Computed values

Within optB88-vdW on rev-vdW-DF2 geometries, an ordered monolayer of the amine C18H39N (R-NH2 → RNH2*, R = octadecyl) on bare Cu(111) (5.21 molecules per nm², 2 per cell) (remark: not checked against measurements) is found to have a ΔE_rxn per molecule (vs uncoated surface + gas, negative if favourable) of -2.60 eV.